transition-state theory on optB88-vdW//r²SCAN+rVV10 gives the reaction RuO4 → RuO3* + O* at a full inhibitor layer of ethanethiol (bound by EtSH → C2H5S* + ½ H2; 5.0 per nm²), less one molecule per cell, on bare TiN(100) slab (in-plane cell area 1.78 nm², pressure of the gas 10 Pa) (remark: not checked against measurements; its electronic state is in doubt; other bonds change too; the inhibitors move aside, over an unknown barrier; the product can fall back, so it assumes a further step that takes 1 s; with estimated vibrations) a log10(r_net / s⁻¹) per site at 150 °C, competing reactions neglected of -10.1, a log10(r_net / s⁻¹) per site at 250 °C, competing reactions neglected of -8.0 and a log10(r_net / s⁻¹) per site at 350 °C, competing reactions neglected of -6.6.
transition-state theory on optB88-vdW//r²SCAN+rVV10 predicts that the reaction MoOF4 → MoOF3* + F* at a full inhibitor layer of acetic acid (bound by AcOH → C2H3O2* + ½ H2; 7.4 per nm²) on clean W(110) surface (in-plane cell area 1.48 nm², pressure of the gas 10 Pa) (remark: not checked against measurements; an unconfirmed saddle; each molecule is taken to wait as the bound ion; its electronic state is in doubt; the adsorbed precursor is ionized, so this holds only at about one per cell; the inhibitors move aside, over an unknown barrier; the product can fall back, so it assumes a further step that takes 1 s; the top may be a constrained point on the way into the layer; with estimated vibrations) has a log10(r_net / s⁻¹) per site at 250 °C, competing reactions neglected of -11.6, a log10(r_net / s⁻¹) per site at 400 °C, competing reactions neglected of -9.6 and a log10(r_net / s⁻¹) per site at 550 °C, competing reactions neglected of -10.2.
transition-state theory on rev-vdW-DF2//r²SCAN+rVV10 gives the reaction N-H* + Ru(cymene)(chd) → N-Ru(cymene)(chd·H)* (Ru(cymene)(chd) = (1,3-cyclohexadiene)(p-cymene)ruthenium) at a full inhibitor layer of acetic acid (bound by AcOH + NH2* → C2H3O2* + NH3; 4.3 per nm²), less one molecule per cell, on a-Si3N4 with 4.3 NH2/nm² and 4.3 NH/nm² (in-plane cell area 1.16 nm², pressure of the gas 10 Pa) (remark: not checked against measurements; a spectator ligand has slipped on or left its metal; an unconfirmed saddle; its edge-sharing tetrahedra may be unusually reactive; one patch of a glass that a learned potential made; the product can fall back, so it assumes a further step that takes 1 s; the slab has a lower form; with estimated vibrations) a log10(r_net / s⁻¹) per site at 150 °C, competing reactions neglected of -21.6, a log10(r_net / s⁻¹) per site at 250 °C, competing reactions neglected of -20.3 and a log10(r_net / s⁻¹) per site at 350 °C, competing reactions neglected of -19.4.
transition-state theory on rev-vdW-DF2//r²SCAN+rVV10 gives the reaction [C11H19O2]* + MoCl5 → Cl* + [C11H19O2]MoCl4* at a full inhibitor layer of 2,2,6,6-tetramethyl-3,5-heptanedione (enol) (bound by Hthd + OH* → C11H19O2* + H2O; 1.4 per nm²), less one molecule per cell, on amorphous SiO2 with 4.1 OH per nm² (1.45 nm² cell, gas at 10 Pa) (remark: not checked against measurements; from a constrained structure, not a true saddle; one patch of a glass that a learned potential made; the final products' energy is unknown; the slab has a lower form; with estimated vibrations) a log10(r_net / s⁻¹) per site at 250 °C, competing reactions neglected of -29.6, a log10(r_net / s⁻¹) per site at 400 °C, competing reactions neglected of -23.1 and a log10(r_net / s⁻¹) per site at 550 °C, competing reactions neglected of -19.0.
transition-state theory on optB88-vdW//r²SCAN+rVV10 predicts that the reaction HfCp(NMe2)3 → Hf(C5H5)(NMe2)2* + NMe2* (HfCp(NMe2)3 = (cyclopentadienyl)tris(dimethylamido)hafnium) at a full inhibitor layer of 3-hexyne (bound by hexyne → C6H9* + ½ H2; 3.2 per nm²) on clean Ru(0001) surface (in-plane cell area 1.57 nm², pressure of the gas 10 Pa) (remark: not checked against measurements; from a constrained structure, not a true saddle; the final products' energy is unknown; the inhibitors move aside, over an unknown barrier; with estimated vibrations) has a log10(r_net / s⁻¹) per site at 150 °C, competing reactions neglected of -39.0, a log10(r_net / s⁻¹) per site at 250 °C, competing reactions neglected of -32.9 and a log10(r_net / s⁻¹) per site at 350 °C, competing reactions neglected of -28.7.
transition-state theory on rev-vdW-DF2//r²SCAN+rVV10 gives the reaction O-H* + SiMe3(NMe2) → O-SiMe3* + HNMe2 (SiMe3(NMe2) = (dimethylamino)trimethylsilane) on hydroxylated hexagonal La2O3(0001) (10.0 OH/nm²) (in-plane cell area 1.20 nm², pressure of the gas 10 Pa) (remark: this method missed its lab check on sticking probabilities; the slab has a lower form; the surface has many forms, and lower ones may exist) a log10(r_net / s⁻¹) per site at 150 °C, competing reactions neglected of -8.3, a log10(r_net / s⁻¹) per site at 250 °C, competing reactions neglected of -7.3, a log10(r_net / s⁻¹) per site at 350 °C, competing reactions neglected of -6.7 and a log10(r_net / s⁻¹) per site at 450 °C, competing reactions neglected of -6.2.
transition-state theory on HSE06-D3(BJ)//r²SCAN+rVV10 predicts that the reaction Ge-H* + HfCl4 → Ge-Cl* + HfHCl3 on Si0.5Ge0.5(100)-(2×1), with one H on each dimer atom (1.22 nm² cell, gas at 10 Pa) (remark: r2SCAN+rVV10 missed its lab check on sticking probabilities; one random arrangement of the alloy; with estimated vibrations) has a log10(r_net / s⁻¹) per site at 150 °C, competing reactions neglected of -9.5, a log10(r_net / s⁻¹) per site at 250 °C, competing reactions neglected of -6.8, a log10(r_net / s⁻¹) per site at 350 °C, competing reactions neglected of -5.1 and a log10(r_net / s⁻¹) per site at 450 °C, competing reactions neglected of -4.1.
transition-state theory on r²SCAN+rVV10 predicts that the reaction SiMe3(NEt2) → C7H18NSi* + H* (by C-H scission; SiMe3(NEt2) = (diethylamino)trimethylsilane) on clean Cu(111) surface (in-plane cell area 0.88 nm², pressure of the gas 10 Pa) (remark: this method missed its lab check on sticking probabilities; assumes that the H is carried off) has a log10(r_net / s⁻¹) per site at 150 °C, competing reactions neglected of 3.1, a log10(r_net / s⁻¹) per site at 250 °C, competing reactions neglected of 2.3, a log10(r_net / s⁻¹) per site at 350 °C, competing reactions neglected of 1.8 and a log10(r_net / s⁻¹) per site at 450 °C, competing reactions neglected of 1.5.
transition-state theory on rev-vdW-DF2//r²SCAN+rVV10 gives the reaction N-H* + SiHCl3 → N-SiHCl2* + HCl on amorphous Si2N2O surface terminated with 1.7 NH2, 3.4 OH and 3.4 NH groups per nm² (in-plane cell area 1.18 nm², pressure of the gas 10 Pa) (remark: this method missed its lab check on sticking probabilities; includes a surface proton's move; its edge-sharing tetrahedra may be unusually reactive; one patch of a glass that a learned potential made; the product isn't quite the equation's; the slab has a lower form; with estimated vibrations) a log10(r_net / s⁻¹) per site at 150 °C, competing reactions neglected of -2.2, a log10(r_net / s⁻¹) per site at 250 °C, competing reactions neglected of -1.9, a log10(r_net / s⁻¹) per site at 350 °C, competing reactions neglected of -1.6 and a log10(r_net / s⁻¹) per site at 450 °C, competing reactions neglected of -1.5.
transition-state theory on rev-vdW-DF2//r²SCAN+rVV10 predicts that the reaction O-H* + Ru(EtCp)2 → O-Ru(EtCp)* + EtCpH (Ru(EtCp)2 = bis(ethylcyclopentadienyl)ruthenium) at a full inhibitor layer of butanethiol (bound by BuSH + OH* → C4H9S* + H2O; 3.1 per nm²), less one molecule per cell, on amorphous Ta2O5 surface with an OH density of 4.7 nm⁻² (in-plane cell area 1.27 nm², pressure of the gas 10 Pa) (remark: not checked against measurements; no saddle was found; one patch of a glass that a learned potential made; the products lie above the transition state; the slab has a lower form; with estimated vibrations) has a log10(r_net / s⁻¹) per site at 150 °C, competing reactions neglected of -8.2, a log10(r_net / s⁻¹) per site at 250 °C, competing reactions neglected of -5.7 and a log10(r_net / s⁻¹) per site at 350 °C, competing reactions neglected of -4.1.
transition-state theory on rev-vdW-DF2//r²SCAN+rVV10 gives the reaction Hf(NEtMe)4 → HfC12H32N4(H)* (in which the surface's O-H bond parts, with what it took from the surface in brackets; Hf(NEtMe)4 = tetrakis(ethylmethylamido)hafnium) at a full inhibitor layer of bis(dimethylamino)dimethylsilane (bound by SiMe2(NMe2)2 + H* → SiC4H12N* + C2H7N; 1.7 per nm²), less one molecule per cell, on amorphous HfO2 surface with an OH density of 6.7 nm⁻² (in-plane cell area 1.19 nm², pressure of the gas 10 Pa) (remark: not checked against measurements; a product has no bond to the surface, and might desorb; crowded by its periodic images; one patch of a glass that a learned potential made; the product can fall back, so it assumes a further step that takes 1 s; with estimated vibrations) a log10(r_net / s⁻¹) per site at 150 °C, competing reactions neglected of -5.1, a log10(r_net / s⁻¹) per site at 250 °C, competing reactions neglected of -8.0 and a log10(r_net / s⁻¹) per site at 350 °C, competing reactions neglected of -10.0.
transition-state theory on r²SCAN+rVV10 predicts that the reaction MoO2Cl2 → MoO2Cl* + Cl* on clean Mo(110) surface (in-plane cell area 1.12 nm², pressure of the gas 10 Pa) (remark: this method missed its lab check on sticking probabilities; a structure isn't fully relaxed; an upper limit; no saddle was found; other bonds change too; the adsorbed molecule has a nearly broken bond) has a log10(r_net / s⁻¹) per site at 150 °C, competing reactions neglected of 4.3, a log10(r_net / s⁻¹) per site at 250 °C, competing reactions neglected of 4.2, a log10(r_net / s⁻¹) per site at 350 °C, competing reactions neglected of 4.2 and a log10(r_net / s⁻¹) per site at 450 °C, competing reactions neglected of 4.1.
transition-state theory on ωB97M-V//r²SCAN+rVV10 gives the reaction Ru(cymene)(chd) → Ru(cymene)* + chd (Ru(cymene)(chd) = (1,3-cyclohexadiene)(p-cymene)ruthenium) on amorphous Al2O3 with 7.2 OH per nm² (1.11 nm² cell, gas at 10 Pa) (remark: r2SCAN+rVV10 missed its lab check on sticking probabilities; a lower path may exist; crowded by its periodic images; includes a surface proton's move; one patch of a glass that a learned potential made; other bonds change too; the adsorbed product is no minimum; the products lie above the transition state; the saddle may be that of another motion; the slab has a lower form; with estimated vibrations) a log10(r_net / s⁻¹) per site at 150 °C, competing reactions neglected of -30.2, a log10(r_net / s⁻¹) per site at 250 °C, competing reactions neglected of -23.6, a log10(r_net / s⁻¹) per site at 350 °C, competing reactions neglected of -19.9 and a log10(r_net / s⁻¹) per site at 450 °C, competing reactions neglected of -17.1.
transition-state theory on rev-vdW-DF2//r²SCAN+rVV10 gives the reaction [C2H5O]* + Hf(NMe2)4 → NMe2* + [C2H5O]Hf(NMe2)3 (Hf(NMe2)4 = tetrakis(dimethylamido)hafnium) at a full inhibitor layer of ethanol (bound by EtOH + OH* → C2H5O* + H2O; 5.6 per nm²), less one molecule per cell, on Cu2O(100) slab with 5.6 bridge-bonded OH per nm² (native Cu oxide model) (in-plane cell area 1.43 nm², pressure of the gas 10 Pa) (remark: not checked against measurements; from a constrained structure, not a true saddle; in the adsorbed product the ligand only bridges to the surface; other bonds change too; with estimated vibrations) a log10(r_net / s⁻¹) per site at 150 °C, competing reactions neglected of -33.3, a log10(r_net / s⁻¹) per site at 250 °C, competing reactions neglected of -28.2 and a log10(r_net / s⁻¹) per site at 350 °C, competing reactions neglected of -24.7.
transition-state theory on HSE06-D3(BJ)//r²SCAN+rVV10 gives the reaction O-H* + Ru(EtCp)2 → O-Ru(EtCp)* + EtCpH (Ru(EtCp)2 = bis(ethylcyclopentadienyl)ruthenium) on hydroxylated monoclinic ZrO2(-111) with 4.5 bridging OH nm⁻² (in-plane cell area 1.33 nm², pressure of the gas 10 Pa) (remark: r2SCAN+rVV10 missed its lab check on sticking probabilities; an upper limit) a log10(r_net / s⁻¹) per site at 150 °C, competing reactions neglected of -12.2, a log10(r_net / s⁻¹) per site at 250 °C, competing reactions neglected of -9.6, a log10(r_net / s⁻¹) per site at 350 °C, competing reactions neglected of -8.4 and a log10(r_net / s⁻¹) per site at 450 °C, competing reactions neglected of -7.4.
transition-state theory on optB88-vdW//r²SCAN+rVV10 predicts that the reaction [C6H5N]H* + Hf(NMe2)4 → [C6H5N]Hf(NMe2)3* + HNMe2 (Hf(NMe2)4 = tetrakis(dimethylamido)hafnium) at a full inhibitor layer of aniline (bound by aniline + OH* → C6H6N* + H2O; 2.7 per nm²) on amorphous TiO2 surface with an OH density of 4.1 nm⁻² (in-plane cell area 1.46 nm², pressure of the gas 10 Pa) (remark: not checked against measurements; one patch of a glass that a learned potential made; with estimated vibrations) has a log10(r_net / s⁻¹) per site at 150 °C, competing reactions neglected of -7.5, a log10(r_net / s⁻¹) per site at 250 °C, competing reactions neglected of -3.6 and a log10(r_net / s⁻¹) per site at 350 °C, competing reactions neglected of -1.3.